MgHfBr$_{6}$(10-11) slab (R-3, no. 148) by r2SCAN+rVV10 -> adsorption energy of CO by the try's functional -0.154 eV, length of the adsorbed CO's bond 1.128 Å
NdHf2F11 (Ibam), (100) surface by DFT-r2SCAN -> adsorption energy of CO by the try's functional -0.46 eV
Rb2AgErCl6 (Fm-3m) by r2SCAN+rVV10 -> adsorption energy of CO by the try's functional -0.707 eV, length of the adsorbed CO's bond 1.129 Å
Na2AgGdBr6 (P21/c), (001) surface by r2SCAN+rVV10 -> adsorption energy of CO by the try's functional -0.357 eV, length of the adsorbed CO's bond 1.123 Å